rVV10 gives S substituting for Se in HfSeTe in C2/m (1 in 12) a DOS within ~0.4 eV of E_F of 0.178 states/eV per atom. DFT (PBEsol) gives a neutral Zn antisite on the Mg site (Zn_Mg) (12-fold site) in tetragonal Mg2ScZn in P4mm (32-atom cell) a DOS within ~0.4 eV of E_F of 0.679 states/eV per atom. rev-vdW-DF2 gives hexagonal LaPd6Si4 in P-6m2 a DOS within ~0.4 eV of E_F of 0.448 states/eV per atom. r2SCAN meta-GGA predicts that tetragonal Cr2FeRhN in P4/mmm has a DOS within ~0.4 eV of E_F of 0.821 states/eV per atom, a degree of spin polarisation around E_F of 15.80 % and a maximum spin magnetic moment on a single atom of 2.982 μ_B. v2-sregTM gives Cr3Si-type Nb3Rh a DOS within ~0.4 eV of E_F of 0.909 states/eV per atom. WC gives a neutral La-site vacancy (V_La) in tetragonal La2Ni4AgP3 in P-4m2 (30-atom cell) a DOS within ~0.4 eV of E_F of 0.596 states/eV per atom. r2SCAN+SOC gives a neutral Ta-site vacancy (V_Ta) in orthorhombic TaCuGe in Pnma (24-atom cell) a DOS within ~0.4 eV of E_F of 0.326 states/eV per atom. r2SCAN meta-GGA gives a Ta-for-Nb substitution (Ta_Nb) in tetragonal NbPt6In in P4/mmm (1 in 4) a DOS within ~0.4 eV of E_F of 0.326 states/eV per atom. DFT (PBEsol) predicts that a N-for-B substitution (N_B) (5-fold site) in orthorhombic Sr3Rh8B6 in Fmmm (1 in 12) has a DOS within ~0.4 eV of E_F of 0.271 states/eV per atom. BEEF-vdW predicts that a Cu-for-Pt substitution (Cu_Pt) in L12 PtNi3 in Pm-3m (1 in 8) has a DOS within ~0.4 eV of E_F of 1.454 states/eV per atom, a degree of spin polarisation around E_F of -56.06 %, a net spin magnetisation per cell of 17.71 μ_B and a maximum spin magnetic moment on a single atom of 0.661 μ_B. mBEEF predicts that anti-CdI2-type tantalum hemicarbide has a DOS within ~0.4 eV of E_F of 0.257 states/eV per atom. HSE06 hybrid DFT predicts that a neutral Ca vacancy (next to 4 Au and 3 Ga) in Ca4AuGa3 in Pmm2 (32-atom cell) has a DOS within ~0.4 eV of E_F of 0.434 states/eV per atom. DFT (PBEsol) predicts that a S-for-P substitution (S_P) in trigonal SrYPt2P2 in P-3m1 (1 in 8) has a DOS within ~0.4 eV of E_F of 0.297 states/eV per atom. OFR2 gives Bi substituting for As in Ra2HgAs2 in P4/mbm (1 in 12) a DOS within ~0.4 eV of E_F of 0.414 states/eV per atom. r2SCAN+D3(BJ) gives a S-for-Se substitution (S_Se) (next to 2 Ir and 1 Ni) in monoclinic IrNiSe4 in C2/m (1 in 24) a DOS within ~0.4 eV of E_F of 0.412 states/eV per atom. r2SCAN meta-GGA gives monoclinic MnFeAu4Pd3 in Cm a DOS within ~0.4 eV of E_F of 0.479 states/eV per atom, a degree of spin polarisation around E_F of -39.57 %, a maximum spin magnetic moment on a single atom of 4.316 μ_B and a ΔH_mix relative to Mn2Au4Pd3 (C2/m) and Fe2Au4Pd3 (C2/m) of -0.854 meV/atom. WC predicts that AgAuTe in C2/m has a DOS within ~0.4 eV of E_F of 0.218 states/eV per atom. r2SCAN+SOC predicts that a Ge-for-Si substitution (Ge_Si) (next to 4 Hf, 4 Nb and 1 Zr) in tetragonal HfZrNb2Si2 in I4mm (1 in 10) has a DOS within ~0.4 eV of E_F of 0.467 states/eV per atom. DFT (PBEsol) predicts that a K-for-Ba substitution (K_Ba) in cubic BaPtGe in P2_13 (25% K) has a DOS within ~0.4 eV of E_F of 0.414 states/eV per atom. MS0 gives monoclinic HfZr2TaSe8 in P2/m a DOS within ~0.4 eV of E_F of 0.296 states/eV per atom. rVV10 predicts that a neutral S-site vacancy (v_S) (site 4 of 7) in monoclinic W3VS7Se in Pm (24-atom cell) has a DOS within ~0.4 eV of E_F of 0.407 states/eV per atom. DFT (PBEsol) predicts that tetragonal MgTa2Pd9 in P4/mmm has a DOS within ~0.4 eV of E_F of 0.483 states/eV per atom. HSE12s predicts that Mg substituting for Ta in L12 TaRh3 in Pm-3m (1 in 8) has a DOS within ~0.4 eV of E_F of 0.384 states/eV per atom. HSE06 hybrid DFT predicts that tetragonal TiNbZn6 in P4/mmm has a DOS within ~0.4 eV of E_F of 0.437 states/eV per atom.